First-principles data

K<sub>3</sub>CuO<sub>2</sub> (No. 72); DFT (PBEsol); ⟨ε<sub>∞</sub>⟩: 3.554; zero-frequency electronic refractive index (directional average): 1.885
ordered In<sub>0.6</sub>Al<sub>0.4</sub>P (No. 119), under biaxial strain of -1% in the (001) plane; DFT (PBEsol) (remark: doubtful); ⟨ε<sub>∞</sub>⟩: 9.807; zero-frequency electronic refractive index (directional average): 3.132